Computed values

Compound; Symmetry; System; Method; Atomic volume [Å3/atom]
Hg2Zn5S7; I-4m2; -1% biaxial strain in the (001) plane; r2SCAN meta-GGA; 21.1